Simulation summary

According to r²SCAN on r²SCAN+rVV10 geometries, a surface Mo atom (bonded to 10 Mo, and to C of the adsorbate; level with the adsorbate-free surface's top heavy atom) beside the adsorbed product of the step C5H5* → C5H4* + H* (earlier: Cp is adsorbed alone) on clean Mo(110) (adsorbate coverage of 0.89 per nm²) (remark: the product may have lower forms) has a Bader charge of Mo (ground state) of 0.10 e and a Bader charge of Mo (with the core hole, counting its charge) of -0.33 e.